First-principles data

| compound | symmetry | case | theory | result |
|---|---|---|---|---|
| HfPd8 | I4/mmm | - | HSE06 | formation energy -0.56 eV/atom |
| MnTiVS4 | Cm | - | PET-OMat-S (machine-learned potential) | shear modulus (Hill average) 55.78 GPa; Young's modulus (Hill average) 113.5 GPa; Poisson's ratio (Hill average) 0.017; longitudinal speed of sound in a polycrystal 5.172 km/s; transverse speed of sound in a polycrystal 3.625 km/s; elastic Debye temperature 467.4 K |
| Ga2Al2PAs3 | P3m1 | - | HISS | calculated smallest direct gap 2.284 eV |
| ScPt2Zn2 | P4/mmm, no. 123 | lattice fixed to that of LaPt2Zn2 | HSE06 | calculated band gap 0.00 eV |
| ZrSn2S4Se2 | Cm | +0.8% uniaxial strain along [010] | HSE06+D3 | volume 24.8 Å³/atom |
| NiAg3 | P4/nmm, no. 129 | lattice fixed to that of NiPt3 | WC | calculated band gap 0.00 eV |
| gamma-iron disilicide | - | under biaxial strain of +0.5% in the (111) plane | MS-B86bl | density of states within about 0.2 eV of the Fermi level 0.875 states/eV per atom; mean Fermi velocity 4.096 10⁵ m/s; energy relative to the unstrained cell 0.396 meV/atom; mean in-plane stress, positive in tension 0.949 GPa |
| Hf2Al2C3 | C2/m, no. 12 | - | r²SCAN | density of states within about 0.2 eV of the Fermi level 0.250 states/eV per atom |